[scalar-relativistic MP2] Ag–Sb pair (neutral atoms, isolated), ΔE = E_pair − ΣE_atom, lowest electronic state identified (remark: not checked against measurements): interatomic potential at 1.3 Å = 72.41 eV, interatomic potential at 1.4 Å = 45.79 eV, interatomic potential at 1.5 Å = 28.78 eV, interatomic potential at 1.6 Å = 17.82 eV, interatomic potential at 1.8 Å = 6.104 eV, interatomic potential at 2 Å = 1.193 eV
[scalar-relativistic MP2] an isolated pair of neutral He and Bi atoms, lowest electronic state found, relative to the separate atoms (remark: not checked against measurements; lacks spin-orbit coupling, which matters here): interatomic potential at 2 Å = 1.577 eV, interatomic potential at 2.2 Å = 0.898 eV, interatomic potential at 2.4 Å = 0.508 eV, interatomic potential at 2.6 Å = 0.285 eV, interatomic potential at 2.8 Å = 0.158 eV, interatomic potential at 3 Å = 0.085 eV
[scalar-relativistic ωB97M-V] Be–Cs pair (neutral atoms, isolated), ΔE = E_pair − ΣE_atom, lowest electronic state identified (remark: not checked against measurements): interatomic potential at 0.125 Å = 10000.2 eV, interatomic potential at 0.15 Å = 7307.3 eV, interatomic potential at 0.2 Å = 4293.5 eV, interatomic potential at 0.25 Å = 2695.0 eV, interatomic potential at 0.3 Å = 1784.2 eV, interatomic potential at 0.35 Å = 1244.1 eV
[scalar-relativistic r2SCAN] Ar–Kr pair (neutral atoms, isolated), ΔE = E_pair − ΣE_atom, lowest electronic state identified (remark: this method missed its lab check on noble gases' repulsion below 80 eV): interatomic potential at 0.5 Å = 1245.9 eV, interatomic potential at 0.6 Å = 709.6 eV, interatomic potential at 0.7 Å = 444.2 eV, interatomic potential at 0.8 Å = 294.5 eV, interatomic potential at 0.9 Å = 200.0 eV, interatomic potential at 1 Å = 136.7 eV
[scalar-relativistic ωB97M-V] Ca–Ti pair (neutral atoms, isolated), ΔE = E_pair − ΣE_atom, lowest electronic state identified (remark: not checked against measurements): interatomic potential at 1.8 Å = 3.826 eV, interatomic potential at 2 Å = 2.163 eV, interatomic potential at 2.2 Å = 1.338 eV, interatomic potential at 2.4 Å = 0.947 eV
[scalar-relativistic r2SCAN] Ca–Ru pair (neutral atoms, isolated), ΔE = E_pair − ΣE_atom, lowest electronic state identified (remark: not checked against measurements): interatomic potential at 0.6 Å = 883.4 eV, interatomic potential at 0.7 Å = 522.9 eV, interatomic potential at 0.8 Å = 303.0 eV, interatomic potential at 0.9 Å = 178.2 eV, interatomic potential at 1 Å = 107.4 eV, interatomic potential at 1.1 Å = 65.61 eV
[scalar-relativistic Hartree-Fock] Ga–Tl pair (neutral atoms, isolated), ΔE = E_pair − ΣE_atom, lowest electronic state identified (remark: not checked against measurements): interatomic potential at 0.35 Å = 8710.1 eV, interatomic potential at 0.4 Å = 5989.9 eV, interatomic potential at 0.45 Å = 4238.8 eV, interatomic potential at 0.5 Å = 3036.8 eV, interatomic potential at 0.6 Å = 1598.3 eV, interatomic potential at 0.7 Å = 901.0 eV
[scalar-relativistic PBE0] Te–W pair (neutral atoms, isolated), ΔE = E_pair − ΣE_atom, lowest electronic state identified (remark: not checked against measurements; lacks spin-orbit coupling, which matters here): interatomic potential at 1.1 Å = 194.8 eV, interatomic potential at 1.2 Å = 128.0 eV, interatomic potential at 1.3 Å = 85.01 eV, interatomic potential at 1.4 Å = 56.90 eV, interatomic potential at 1.5 Å = 37.37 eV, interatomic potential at 1.6 Å = 23.28 eV
[scalar-relativistic r2SCAN] Os–Pt pair (neutral atoms, isolated), ΔE = E_pair − ΣE_atom, lowest electronic state identified (remark: not checked against measurements; lacks spin-orbit coupling, which matters here): interatomic potential at 1.1 Å = 188.5 eV, interatomic potential at 1.2 Å = 114.8 eV, interatomic potential at 1.3 Å = 69.17 eV, interatomic potential at 1.4 Å = 41.00 eV, interatomic potential at 1.5 Å = 23.60 eV, interatomic potential at 1.6 Å = 12.89 eV
[scalar-relativistic ωB97M-V] Be–Pb pair (neutral atoms, isolated), ΔE = E_pair − ΣE_atom, lowest electronic state identified (remark: not checked against measurements): interatomic potential at 0.15 Å = 9428.2 eV, interatomic potential at 0.2 Å = 5252.0 eV, interatomic potential at 0.25 Å = 3263.8 eV, interatomic potential at 0.3 Å = 2162.8 eV, interatomic potential at 0.35 Å = 1481.8 eV, interatomic potential at 0.4 Å = 1044.2 eV
[scalar-relativistic ωB97M-V] Lu–Os pair (neutral atoms, isolated), ΔE = E_pair − ΣE_atom, lowest electronic state identified (remark: not checked against measurements; lacks spin-orbit coupling, which matters here): interatomic potential at 1.8 Å = 1.551 eV, interatomic potential at 2 Å = -1.566 eV
[scalar-relativistic ωB97M-V] Cr–Pd pair (neutral atoms, isolated), ΔE = E_pair − ΣE_atom, lowest electronic state identified (remark: not checked against measurements): interatomic potential at 0.25 Å = 11226.0 eV, interatomic potential at 0.3 Å = 7267.5 eV, interatomic potential at 0.35 Å = 4878.0 eV, interatomic potential at 0.4 Å = 3403.7 eV, interatomic potential at 0.45 Å = 2441.5 eV, interatomic potential at 0.5 Å = 1798.7 eV
[scalar-relativistic r2SCAN] isolated system of two neutral cobalt atoms, ΔE = E_pair − ΣE_atom, lowest electronic state identified (remark: not checked against measurements; r2SCAN's free Co atom has a configuration that isn't the lowest in CCSD(T)): interatomic potential at 0.8 Å = 184.9 eV, interatomic potential at 0.9 Å = 108.0 eV, interatomic potential at 1 Å = 63.42 eV, interatomic potential at 1.1 Å = 36.62 eV, interatomic potential at 1.2 Å = 21.01 eV, interatomic potential at 1.3 Å = 11.67 eV
[scalar-relativistic LDA] an isolated pair of neutral Cr and Pb atoms, lowest electronic state found, relative to the separate atoms (remark: not checked against measurements; lacks spin-orbit coupling, which matters here): interatomic potential at 1.6 Å = 14.15 eV, interatomic potential at 1.8 Å = 4.672 eV, interatomic potential at 2 Å = 0.657 eV, interatomic potential at 2.2 Å = -1.021 eV, interatomic potential at 2.4 Å = -1.813 eV
[scalar-relativistic MP2] an isolated pair of neutral N and O atoms, lowest electronic state found, relative to the separate atoms (remark: not checked against measurements): interatomic potential at 0.6 Å = 68.30 eV, interatomic potential at 0.7 Å = 29.07 eV, interatomic potential at 0.8 Å = 9.629 eV, interatomic potential at 0.9 Å = -0.473 eV, interatomic potential at 1 Å = -5.008 eV
[scalar-relativistic CCSD(T)] Ni–Xe pair (neutral atoms, isolated), ΔE = E_pair − ΣE_atom, lowest electronic state identified (remark: not checked against measurements): interatomic potential at 1.4 Å = 25.22 eV, interatomic potential at 1.5 Å = 16.04 eV, interatomic potential at 1.6 Å = 10.09 eV, interatomic potential at 1.8 Å = 3.839 eV, interatomic potential at 2 Å = 1.489 eV, interatomic potential at 2.2 Å = 0.859 eV
[scalar-relativistic LDA] Cl–Ba pair (neutral atoms, isolated), ΔE = E_pair − ΣE_atom, lowest electronic state identified (remark: not checked against measurements): interatomic potential at 1.2 Å = 79.80 eV, interatomic potential at 1.3 Å = 53.68 eV, interatomic potential at 1.4 Å = 36.00 eV, interatomic potential at 1.5 Å = 23.46 eV, interatomic potential at 1.6 Å = 14.74 eV, interatomic potential at 1.8 Å = 4.152 eV
[scalar-relativistic Hartree-Fock] isolated system of two neutral oxygen atoms, ΔE = E_pair − ΣE_atom, lowest electronic state identified (remark: not checked against measurements; the basis may hold a barely bound electron too tightly): interatomic potential at 0.7 Å = 39.52 eV
[scalar-relativistic PBE0] Cr–Nb pair (neutral atoms, isolated), ΔE = E_pair − ΣE_atom, lowest electronic state identified (remark: not checked against measurements): interatomic potential at 2 Å = -1.100 eV
[scalar-relativistic PBE0] Ne–Br pair (neutral atoms, isolated), ΔE = E_pair − ΣE_atom, lowest electronic state identified (remark: not checked against measurements): interatomic potential at 0.15 Å = 11562.3 eV, interatomic potential at 0.2 Å = 6732.1 eV, interatomic potential at 0.25 Å = 4283.2 eV, interatomic potential at 0.3 Å = 2814.2 eV, interatomic potential at 0.35 Å = 1912.8 eV, interatomic potential at 0.4 Å = 1342.4 eV
[scalar-relativistic MP2] an isolated pair of neutral Ba and Hg atoms, lowest electronic state found, relative to the separate atoms (remark: not checked against measurements): interatomic potential at 1.1 Å = 238.3 eV, interatomic potential at 1.2 Å = 155.5 eV, interatomic potential at 1.3 Å = 103.4 eV, interatomic potential at 1.4 Å = 69.86 eV, interatomic potential at 1.5 Å = 47.87 eV, interatomic potential at 1.6 Å = 33.21 eV
[scalar-relativistic r2SCAN] V–In pair (neutral atoms, isolated), ΔE = E_pair − ΣE_atom, lowest electronic state identified (remark: not checked against measurements): interatomic potential at 0.6 Å = 1035.3 eV, interatomic potential at 0.7 Å = 587.8 eV, interatomic potential at 0.8 Å = 355.0 eV, interatomic potential at 0.9 Å = 226.0 eV
[scalar-relativistic Hartree-Fock] B–Hf pair (neutral atoms, isolated), ΔE = E_pair − ΣE_atom, lowest electronic state identified (remark: not checked against measurements): interatomic potential at 0.15 Å = 10611.6 eV, interatomic potential at 0.2 Å = 5840.6 eV, interatomic potential at 0.25 Å = 3537.5 eV, interatomic potential at 0.3 Å = 2302.2 eV, interatomic potential at 0.35 Å = 1563.3 eV, interatomic potential at 0.4 Å = 1088.0 eV
[scalar-relativistic r2SCAN] an isolated pair of neutral V and Ru atoms, lowest electronic state found, relative to the separate atoms (remark: not checked against measurements): interatomic potential at 0.25 Å = 10365.5 eV, interatomic potential at 0.3 Å = 6836.3 eV, interatomic potential at 0.35 Å = 4567.3 eV, interatomic potential at 0.4 Å = 3184.3 eV, interatomic potential at 0.45 Å = 2287.6 eV, interatomic potential at 0.5 Å = 1679.6 eV
[scalar-relativistic PBE0] an isolated pair of neutral Hf and Re atoms, lowest electronic state found, relative to the separate atoms (remark: not checked against measurements; lacks spin-orbit coupling, which matters here): interatomic potential at 1.8 Å = 0.243 eV, interatomic potential at 2 Å = -2.376 eV
[scalar-relativistic PBE0] Mn–Kr pair (neutral atoms, isolated), ΔE = E_pair − ΣE_atom, lowest electronic state identified (remark: not checked against measurements): interatomic potential at 0.6 Å = 844.1 eV, interatomic potential at 0.7 Å = 503.4 eV, interatomic potential at 0.8 Å = 305.7 eV, interatomic potential at 0.9 Å = 187.9 eV, interatomic potential at 1 Å = 119.4 eV, interatomic potential at 1.1 Å = 77.79 eV
[scalar-relativistic LDA] N–Se pair (neutral atoms, isolated), ΔE = E_pair − ΣE_atom, lowest electronic state identified (remark: not checked against measurements): interatomic potential at 1.5 Å = -4.813 eV
[scalar-relativistic LDA] N–Zn pair (neutral atoms, isolated), ΔE = E_pair − ΣE_atom, lowest electronic state identified (remark: not checked against measurements): interatomic potential at 0.9 Å = 45.87 eV, interatomic potential at 1 Å = 27.81 eV, interatomic potential at 1.1 Å = 16.19 eV, interatomic potential at 1.2 Å = 8.916 eV, interatomic potential at 1.3 Å = 4.480 eV, interatomic potential at 1.4 Å = 1.873 eV
[scalar-relativistic r2SCAN] Mg–K pair (neutral atoms, isolated), ΔE = E_pair − ΣE_atom, lowest electronic state identified (remark: not checked against measurements): interatomic potential at 1.5 Å = 12.98 eV, interatomic potential at 1.6 Å = 9.625 eV, interatomic potential at 1.8 Å = 5.693 eV, interatomic potential at 2 Å = 3.621 eV, interatomic potential at 2.2 Å = 2.383 eV, interatomic potential at 2.4 Å = 1.587 eV
[scalar-relativistic ωB97M-V] C–W pair (neutral atoms, isolated), ΔE = E_pair − ΣE_atom, lowest electronic state identified (remark: not checked against measurements): interatomic potential at 0.2 Å = 7057.5 eV, interatomic potential at 0.25 Å = 4297.7 eV, interatomic potential at 0.3 Å = 2801.3 eV, interatomic potential at 0.35 Å = 1890.9 eV, interatomic potential at 0.4 Å = 1307.7 eV, interatomic potential at 0.45 Å = 927.8 eV
[scalar-relativistic LDA] an isolated pair of neutral C and Mg atoms, lowest electronic state found, relative to the separate atoms (remark: not checked against measurements): interatomic potential at 1.3 Å = 6.584 eV, interatomic potential at 1.4 Å = 3.561 eV, interatomic potential at 1.5 Å = 1.286 eV, interatomic potential at 1.6 Å = -0.223 eV, interatomic potential at 1.8 Å = -1.756 eV, interatomic potential at 2 Å = -2.198 eV
[scalar-relativistic LDA] Ir–Pb pair (neutral atoms, isolated), ΔE = E_pair − ΣE_atom, lowest electronic state identified (remark: not checked against measurements): interatomic potential at 1 Å = 369.0 eV, interatomic potential at 1.1 Å = 234.9 eV